Calculated properties

r²SCAN predicts that HfSe2BrCl [P1, triclinic] (remark: doubtful: it includes the strain energy of another functional's geometry) has an energy of mixing from HfSe2Cl2 and HfSe2Br2 in the P-1 structure of 3.478 meV/atom.